Compound & Space group & System & Functional & Calculated band gap [eV] & observed \\
\hline
PdSi$_2$Zr$_6$ & P-62m & - & HSE06 & 0.0 & - \\
Cs$_2$FRbTe & P4/mmm & - & HSE06 & 2.7 & - \\
NW$_2$ & Pnnm & in the Nb$_2$N lattice & OFR2 & 0.0 & - \\
Al$_2$As$_6$Ga$_3$In & P3m1 & - & r²SCAN+D4 & 0.7 & - \\
FeMn$_5$ & P-62m & sheared by +1.12% between the [11-20] and [1-100] axes & PBEsol & 0.0 & - \\
Al$_3$CoCuNi & Amm2 & - & PBEsol & 0.0 & - \\
3R-S$_2$W & - & biaxial ε$_∥$ = +1.5%, (0001) plane & HSE06+D3(BJ) & 1.3 & unstrained S2W (3R, R3m): optical gap = 2.07 eV \\
Al$_3$BN$_2$Sb$_2$ & Cm & - & optB88-vdW & 0.0 & - \\